DFT results

Zn2SeS (space group P-4m2), +2% biaxial strain parallel to (001) / SCAN / cell volume per atom 21.2 Å³ per atom